Na2CaSnO4 (C2/m) was studied in LDA, where its calculated smallest direct gap equals 2.022 eV.
Within HSE06@PBE, BaSr2Sn3O9 (P4/mmm) (+1.6% uniaxial strain along [110]) is found to have a calculated smallest direct gap of 3.393 eV.
Within PBE0@PBE, a freestanding sheet of GeSb2Te4 is found to have a calculated smallest direct gap of 1.412 eV.
NaYGe2O6 (P4/mmm) (at 4 GPa) was studied in GW (G₀W₀@PBE), where its calculated smallest direct gap equals 4.275 eV.
Pb2CuO2Br (R-3m) was studied in PBEsol+U, where its calculated smallest direct gap equals 2.116 eV.
LiBS2 (P3m1) (+2% uniaxial strain along [0001]) was studied in GGA-PBEsol, where its calculated smallest direct gap equals 1.349 eV.
Within HSE06, wolframite-type ScTaO4 (-3% biaxial strain in the (001) plane) is found to have a calculated smallest direct gap of 5.809 eV.
La4N2Te3 (Pnnm) was studied in GGA-PBE, where its calculated smallest direct gap equals 0.706 eV.
Experiment gives unstrained MgTe (β, wurtzite, P63mc) a band gap of 3.49 eV (direct). wurtzite MgTe (+4.5% biaxial strain in the (10-10) plane, other dimensions held) was studied in HSE06, where its calculated smallest direct gap equals 2.744 eV.
A freestanding sheet of ordered Sn0.5Ge0.5Te was studied in HSEsol, where its calculated smallest direct gap equals 1.007 eV.
Cu2ZnSnS4 (I-4) (-2.25% uniaxial strain along [001], other dimensions held) was studied in GGA-PBEsol, where its calculated smallest direct gap equals 0.174 eV.
ordered In0.6Ga0.4N (Cm) (+1.5% uniaxial strain along [010]) was studied in GGA-PBEsol, where its calculated smallest direct gap equals 0.162 eV.
Within GGA-PBEsol, Sc2AsPO8 (I-4m2) (+0.75% biaxial strain in the (001) plane) is found to have a calculated smallest direct gap of 4.067 eV.
Within HSE06, ordered MoS1.5Se0.5 (P3m1) is found to have a calculated smallest direct gap of 1.846 eV.
Within PBE0@PBE, NaSr3BiO6 (R-3c) (+2.4% uniaxial strain along [1-100]) is found to have a calculated smallest direct gap of 4.146 eV.
Within PBE+D3, CuAlO2 (R-3m) is found to have a calculated smallest direct gap of 1.008 eV.